Calculated properties

| crystal | symmetry | functional | remark | ΔHf [eV/atom] | experimental value |
|---|---|---|---|---|---|
| tetragonal Fe2CdO4 | I4_1/amd | r²SCAN | - | -1.53 | Fe2CdO4 (Fd-3m): formation enthalpy = -1069.8 kJ/mol |
| PtIrGeSi | Pmn21 | PET-OMat-S (machine-learned potential) | - | -0.56 | - |
| trigonal HfSnSSe3 | P3m1 | PET-MAD-S 1.6+D3(BJ) (machine-learned potential) | - | -1.07 | - |
| trigonal ordered Ba0.5Ca0.5Sb2O6 | P-31m | LDA | doubtful: it includes the strain energy of another functional's geometry | -2.17 | - |
| hexagonal V3Ag2S6Te | P-62m | rSCAN | doubtful: it includes the strain energy of another functional's geometry | -0.84 | - |
| trigonal YLaS3 | P3m1 | LDA | - | -2.23 | - |
| tetragonal CuIr | P4/mmm | r2SCAN+rVV10 | - | 0.27 | - |
| tetragonal ordered InP0.5Sb0.5 | P-4m2 | PBE | - | -0.13 | - |
| orthorhombic La4N2S3 | Pnnm | vdW-DF-cx | doubtful: it includes the strain energy of another functional's geometry | -2.18 | - |
| cubic ZnMg2Li | Fm-3m | MACE-MPA-0 (machine-learned potential) | - | -0.12 | - |
| cubic Nb4GeC3 | P-43m | LDA | - | 0.21 | - |
| hexagonal Sn2Mn3Ta3 | P-6m2 | MACE-MPA-0 (machine-learned potential) | - | 0.11 | - |
| hexagonal ZnW6SiSe6 | P-6 | PET-OMAD-S (machine-learned potential) | - | -0.06 | - |
| orthorhombic GeSi3C3Sn | Pmm2 | PET-MAD-S 1.6 (machine-learned potential) | - | 0.16 | - |
| monoclinic ordered Ga0.5Al0.5As | Cm | PBEsol | - | -0.36 | - |
| trigonal Zn3PbS4 | P3m1 | MACE-MPA-0 (machine-learned potential) | - | -0.66 | - |
| SiGe5P8 | Pm | MACE-MPA-0 (machine-learned potential) | - | 0.17 | - |
| trigonal Pb3Si3C2 | P3m1 | WC | doubtful: it includes the strain energy of another functional's geometry | 0.32 | - |
| tetragonal VGeSi | I4mm | SevenNet-0 (machine-learned potential) | - | -0.26 | - |
| orthorhombic Al2In5SbAs6 | Imm2 | PBE | - | -0.27 | - |
| orthorhombic ordered W0.5Mo0.5Te2 | Pmma | rVV10 | - | -0.08 | - |
| orthorhombic Te2MoO9 | Cmmm | PBEsol | doubtful: it includes the strain energy of another functional's geometry | -1.22 | - |
| Pb2HfTaO6 | P4/mmm | PBE | doubtful: it includes the strain energy of another functional's geometry | -2.22 | - |
| Sr2NbZrO6 | P4/mmm | PBE | - | -3.22 | - |
| orthorhombic TaHfSi4 | Pmma | r²SCAN | doubtful: it includes the strain energy of another functional's geometry | -0.38 | - |
| Ge7Si9 | P3m1 | PBE | - | 0.03 | - |
| rhombohedral Zr3Ge3N8 | R3 | LDA | doubtful: it includes the strain energy of another functional's geometry | -1.11 | - |
| trigonal ScAgO2 | P3m1 | PBE | - | -1.93 | - |
| Ca2SbVO6 | P21/c | LAK | doubtful: it includes the strain energy of another functional's geometry | -2.72 | - |
| rhombohedral TiSeTe | R3m | rev-vdW-DF2 | - | -0.82 | - |
| trigonal ordered CuIn0.5Al0.5S2 | P-3m1 | MACE-MPA-0 (machine-learned potential) | - | -0.53 | - |
| orthorhombic Ta3VSi4 | Pmmm | PBE | doubtful: it includes the strain energy of another functional's geometry | -0.24 | - |